First-principles data

DFT-LDA predicts that Hf$_{0.25}$Zr$_{0.75}$O$_{2}$ (polar orthorhombic Pca2₁) doped with Sr on 6.25% of the cation sublattice and charge-balanced by vacancies on 3.12% of O sites (fully relaxed, one Zr$_{23}$Hf$_{7}$Sr$_{2}$O$_{62}$ special quasirandom structure (SQS), single-domain, x_1 along the long axis and x_3 along P, with P referenced to fluorite) (remark: not checked against measurements) has a 33 component of the piezoelectric stress tensor e of -1.67 C/m2, a 31 component of the piezoelectric stress tensor e of -0.79 C/m2, a 32 component of the piezoelectric stress tensor e of -1.83 C/m2, a 15 component of the piezoelectric stress tensor e of -0.15 C/m2 and a 24 component of the piezoelectric stress tensor e of 0.61 C/m2. DFT-LDA gives polar Pca2₁ HfO$_{2}$ with cation-site fractions of 6.25% Sr and 6.25% Mo (fully relaxed, one Hf$_{28}$Sr$_{2}$Mo$_{2}$O$_{64}$ special quasirandom structure (SQS), single-domain, x_1 along the long axis and x_3 along P, with P referenced to fluorite) (remark: not checked against measurements) a 33 component of the piezoelectric stress tensor e of -1.71 C/m2, a 31 component of the piezoelectric stress tensor e of -1.74 C/m2, a 32 component of the piezoelectric stress tensor e of -1.49 C/m2, a 15 component of the piezoelectric stress tensor e of -0.17 C/m2 and a 24 component of the piezoelectric stress tensor e of 0.79 C/m2. HSE06 hybrid DFT gives polar orthorhombic (Pca21) HfO2 with La on 6.25% of the cation sites and compensating vacancies on 1.56% of the O sites, with the dopants filling adjacent cation planes in turn, normal to the polar phase's b axis (stress-free, Hf30La2O63 cell, single domain, axis 1 the long one and 3 along the polarization as counted from fluorite) (remark: not checked against measurements) a 33 component of the piezoelectric stress tensor e of -1.56 C/m2, a 31 component of the piezoelectric stress tensor e of -2.29 C/m2, a 32 component of the piezoelectric stress tensor e of -1.51 C/m2, a 15 component of the piezoelectric stress tensor e of -0.49 C/m2 and a 24 component of the piezoelectric stress tensor e of 0.43 C/m2. HSE06 hybrid DFT gives polar Pca2₁ Hf$_{0.5}$Zr$_{0.5}$O$_{2}$ with cation-site fractions of 9.38% Y and 9.38% V (fully relaxed, one Hf$_{13}$Zr$_{13}$Y$_{3}$V$_{3}$O$_{64}$ special quasirandom structure (SQS), single-domain, x_1 along the long axis and x_3 along P, with P referenced to fluorite) (remark: not checked against measurements; the polar phase is strongly distorted; functionals disagree widely) a 33 component of the piezoelectric stress tensor e of -1.26 C/m2. DFT-LDA predicts that ZrO$_{2}$ (polar orthorhombic Pca2₁) doped with Ho on 12.5% of the cation sublattice and charge-balanced by vacancies on 3.12% of O sites (fully relaxed, one Zr$_{28}$Ho$_{4}$O$_{62}$ special quasirandom structure (SQS), single-domain, x_1 along the long axis and x_3 along P, with P referenced to fluorite) (remark: not checked against measurements; a more distorted form of the stress-free polar phase is lower) has a 33 component of the piezoelectric stress tensor e of -1.12 C/m2, a 31 component of the piezoelectric stress tensor e of 0.85 C/m2, a 32 component of the piezoelectric stress tensor e of -1.17 C/m2, a 15 component of the piezoelectric stress tensor e of 0.15 C/m2 and a 24 component of the piezoelectric stress tensor e of 0.90 C/m2. DFT-LDA predicts that polar Pca2₁ ZrO$_{2}$ with cation-site fractions of 3.12% Ge and 3.12% Ce (fully relaxed, one Zr$_{30}$GeCeO$_{64}$ special quasirandom structure (SQS), single-domain, x_1 along the long axis and x_3 along P, with P referenced to fluorite) (remark: not checked against measurements) has a 33 component of the piezoelectric stress tensor e of -1.90 C/m2, a 31 component of the piezoelectric stress tensor e of -1.28 C/m2, a 32 component of the piezoelectric stress tensor e of -1.80 C/m2, a 15 component of the piezoelectric stress tensor e of -0.15 C/m2 and a 24 component of the piezoelectric stress tensor e of 0.85 C/m2. r2SCAN meta-GGA gives wz-ZnO:Li,Ga with 16.7% Li and 16.7% Ga as percentages of all cation sites (zero external stress, random alloy modelled by one Zn$_{32}$Li$_{8}$Ga$_{8}$O$_{48}$ SQS, no domain walls) (remark: not checked against measurements) a 33 component of the piezoelectric stress tensor e of 1.24 C/m2, a 31 component of the piezoelectric stress tensor e of -0.55 C/m2, a 15 component of the piezoelectric stress tensor e of -0.47 C/m2 and an effective piezoelectric stress coefficient e$_{31}$,f of a clamped film of -1.14 C/m2. r2SCAN+rVV10 gives Hf$_{0.5}$Zr$_{0.5}$O$_{2}$ (polar orthorhombic Pca2₁) doped with K on 6.25% of the cation sublattice and charge-balanced by vacancies on 4.69% of O sites (fully relaxed, one Hf$_{15}$Zr$_{15}$K$_{2}$O$_{61}$ special quasirandom structure (SQS), single-domain, x_1 along the long axis and x_3 along P, with P referenced to fluorite) (remark: not checked against measurements; a more distorted form of the stress-free polar phase is lower) a 33 component of the piezoelectric stress tensor e of -1.19 C/m2, a 31 component of the piezoelectric stress tensor e of -1.21 C/m2, a 32 component of the piezoelectric stress tensor e of -1.68 C/m2, a 15 component of the piezoelectric stress tensor e of -0.20 C/m2 and a 24 component of the piezoelectric stress tensor e of 0.47 C/m2.